DFT results

formula  symmetry  case  method  remark  result
Ta4CuTe4Se4  F-43m  neutral Se-on-Te antisite, 52-atom cell  r²SCAN  -  greatest distance moved by any host atom 0.212 Å
magnesium cadmium zinc selenide Mg₃CdZn₂Se₆  Cm  neutral F at an interstitial site (Fᵢ), supercell size: 36 atoms, reference: pure elements  GGA-PBEsol  -  formation energy E_f -2.61 eV
In₂Ga₂BAs₅  Cm  neutral In-on-As antisite (In_As) (site 1 of 5), 50-atom host supercell  r2SCAN+D3(BJ)-ATM  -  cell spin magnetic moment 0.000 Bohr magnetons; largest atomic spin magnetic moment 0.000 Bohr magnetons
nickel gallium phosphide Ni₂GaP  -  (010) thin film, slab thickness of about 8 Å, surface indexed in the ordered cell  HISS+SOC  -  density of electronic states g(E) within roughly 0.2 eV on either side of the Fermi level 0.348 states/eV per atom
HfV₂Ag₂ intermetallic  Cmcm  -  MACE-MPA-0 (machine-learned potential)  -  Voigt–Reuss–Hill shear modulus 26.78 GPa; Young's modulus (Voigt–Reuss–Hill average) 73.44 GPa; maximum phonon frequency at Γ (simulation cell) 218.4 cm^-1; Hill-averaged Poisson ratio 0.371; isotropic aggregate VP 3.668 km/s; transverse acoustic velocity vT in polycrystalline form 1.659 km/s
calcium tin antimonide CaSn₂Sb  P4/mmm  neutral Sn vacancy (V_Sn), supercell size: 32 atoms, reference: pure elements  r2SCAN+SOC  doubtful: it includes the strain energy of another functional's geometry  formation energy E_f -0.02 eV
Y3Zn  P4/mmm  Ga substituting for Zn, 1 in 8  HSE  -  density of electronic states g(E) within roughly 0.4 eV on either side of the Fermi level 0.966 states/eV per atom
Sc₂ZrNiAu₂Al₃  Amm2  (010) face, film 18.7 angstroms in thickness  r²SCAN  -  surface energy 1.74 J m⁻²